Simulation summary

BiSb₃Se₃Te₃ (Cm), freestanding sheet, layer count 1 by PBE+D3(BJ) => mean electron effective mass 0.11 m_e
SnSi₃S₄Se₄ (P1) by PBEsol+D3 => mean electron effective mass 0.40 m_e
SnGeSeTe (R3m) by DFT (PBEsol) (remark: doubtful: the gap is so narrow that the bands may be inverted) => mean electron effective mass 0.10 m_e
Sc₃In₂N₅ (I4/mmm) by DFT (PBEsol) => mean electron effective mass 0.28 m_e